| Crystal | Space group | Method | Result |
|---|---|---|---|
| Sr4YbF10 | I4/mmm | r2SCAN meta-GGA | Yb 5d orbital occupancy per atom 0.6; occupied Yb 5d band centre relative to E_F -8.96 eV; Yb 4f orbital occupancy per atom 13.7; occupied Yb 4f band centre relative to E_F -0.13 eV; F 2p orbital occupancy per atom 5.7; occupied F 2p band centre relative to E_F -8.36 eV |
| C15H16F3NO4 | P-1, triclinic | r2SCAN+rVV10 | N 2p orbital occupancy per atom 3.4; normalized first moment of the occupied N 2p projected density of states about the VBM -6.30 eV; F 2p orbital occupancy per atom 5.1; normalized first moment of the occupied F 2p projected density of states about the VBM -6.50 eV |
| KTlCu2F6 | I422 | r2SCAN+U | K 3p orbital occupancy per atom 6.0; normalized first moment of the occupied K 3p projected density of states about the VBM -11.43 eV; Tl 6s orbital occupancy per atom 1.9; normalized first moment of the occupied Tl 6s projected density of states about the VBM -1.93 eV; Tl 6p orbital occupancy per atom 0.4; normalized first moment of the occupied Tl 6p projected density of states about the VBM -3.56 eV |
| Ca2 Ga3 Mn1 Pt4 | P-4m2, tetragonal | r2SCAN meta-GGA | Ga 4p orbital occupancy per atom 2.5; occupied Ga 4p band centre relative to E_F -3.50 eV |
| Cd3 Cl8 Cu1 | C2/m, monoclinic | r2SCAN+U+rVV10 | Cu 3d orbital occupancy per atom 9.3; normalized first moment of the occupied Cu 3d projected density of states about the VBM -3.52 eV; Cd 4d orbital occupancy per atom 10; normalized first moment of the occupied Cd 4d projected density of states about the VBM -6.81 eV; Cl 3p orbital occupancy per atom 5.6; normalized first moment of the occupied Cl 3p projected density of states about the VBM -1.87 eV |
| TlPaCl6 | R-3 | r2SCAN+rVV10 | Cl 3p orbital occupancy per atom 5.2; normalized first moment of the occupied Cl 3p projected density of states about the VBM -1.64 eV |
| Pt7 Rh3 | C2/m, monoclinic | r2SCAN meta-GGA | Rh 4d orbital occupancy per atom 8.2; occupied Rh 4d band centre relative to E_F -2.71 eV; Pt 5d orbital occupancy per atom 8.9; occupied Pt 5d band centre relative to E_F -3.61 eV |
| C13H9Cl2N5O2S | P-1, triclinic | r2SCAN+rVV10 | C 2p orbital occupancy per atom 2.8; normalized first moment of the occupied C 2p projected density of states about the VBM -4.74 eV; H 1s orbital occupancy per atom 0.7; normalized first moment of the occupied H 1s projected density of states about the VBM -5.86 eV; O 2p orbital occupancy per atom 4.8; normalized first moment of the occupied O 2p projected density of states about the VBM -3.32 eV |
| Hf6 Ir1 N1 | P-1, triclinic | r2SCAN meta-GGA | Hf 5d orbital occupancy per atom 2.9; occupied Hf 5d band centre relative to E_F -2.18 eV; Ir 5d orbital occupancy per atom 7.9; occupied Ir 5d band centre relative to E_F -3.59 eV; N 2p orbital occupancy per atom 4.1; occupied N 2p band centre relative to E_F -5.31 eV |
| Pd1 Pt1 Sb1 | Pnma, orthorhombic | r2SCAN meta-GGA | Pd 4d orbital occupancy per atom 9.4; occupied Pd 4d band centre relative to E_F -2.95 eV; Pt 5d orbital occupancy per atom 9.1; occupied Pt 5d band centre relative to E_F -3.59 eV; Sb 5s orbital occupancy per atom 1.6; occupied Sb 5s band centre relative to E_F -10.23 eV |
| Rb2SnS3 | P-1 | r2SCAN+rVV10 | Rb 4p orbital occupancy per atom 6.0; normalized first moment of the occupied Rb 4p projected density of states about the VBM -9.73 eV; Sn 5s orbital occupancy per atom 1.1; normalized first moment of the occupied Sn 5s projected density of states about the VBM -7.72 eV; Sn 5p orbital occupancy per atom 2.0; S 3p orbital occupancy per atom 4.9 |
| Al1 C4 Eu2 Li1 N8 | C2/c, monoclinic | r2SCAN meta-GGA | Eu 5d orbital occupancy per atom 0.9; normalized first moment of the occupied Eu 5d projected density of states about the VBM -6.57 eV; Eu 4f orbital occupancy per atom 6.9; normalized first moment of the occupied Eu 4f projected density of states about the VBM -0.13 eV; Al 3p orbital occupancy per atom 0.9; normalized first moment of the occupied Al 3p projected density of states about the VBM -8.72 eV |